[GGA-PBEsol] C54 TiSi2 [Fddd], (001) surface, 4.3 Å film: DOS within ~0.2 eV of EF = 0.800 states/eV per atom
[GGA-PBEsol] ruthenium monoaluminide, (110)-cut slab, roughly 12 Å in thickness, outermost Al sites occupied by Ti: DOS within ~0.2 eV of EF = 0.625 states/eV per atom
[GGA-PBE] (110) Al₅Ni₄Co surface [P4/m], film thickness 4.6 Å: DOS within ~0.2 eV of EF = 0.646 states/eV per atom, degree of spin polarisation around EF = 2.66 %, maximum spin magnetic moment on a single atom = 0.181 μ_B
[GGA-PBE] (0001) CuAl₂ surface [P3̄m1], film thickness 6.2 Å (remark: doubtful): DOS within ~0.2 eV of EF = 0.399 states/eV per atom
[GGA-PBEsol] ZnGePAs [R3m]: DOS within ~0.2 eV of EF = 0.080 states/eV per atom
[LDA] PtNiGe2 [Pmc21], (010) surface, 17.8 Å film: DOS within ~0.2 eV of EF = 0.426 states/eV per atom
[PBEsol+U] TiRuO4 [Cmmm], (100) surface, 6.5 Å film: DOS within ~0.2 eV of EF = 0.691 states/eV per atom, degree of spin polarisation around EF = -6.64 %, maximum spin magnetic moment on a single atom = 0.268 μ_B
[GGA-PBE] (100) Al₄CuRu surface [P4/nmm], film thickness 4.1 Å: DOS within ~0.2 eV of EF = 0.603 states/eV per atom
[LDA] (101) tungsten hemiboride surface [I4/mcm], film thickness 5.4 Å: DOS within ~0.2 eV of EF = 0.738 states/eV per atom
[r²SCAN] (112̄0) PtCo surface [R3̄m], film thickness 9.3 Å: DOS within ~0.2 eV of EF = 0.974 states/eV per atom, degree of spin polarisation around EF = -67.32 %, maximum spin magnetic moment on a single atom = 2.148 μ_B
[GGA-PBEsol] NiSi2 [Fm-3m], (111) surface, 12.6 Å film: DOS within ~0.2 eV of EF = 0.318 states/eV per atom
[r²SCAN] WHfO₄, (010)-cut slab, ~10 Å slab cut parallel to {110} of the tetragonal parent structure, with Se occupying the outermost O sites: DOS within ~0.2 eV of EF = 0.622 states/eV per atom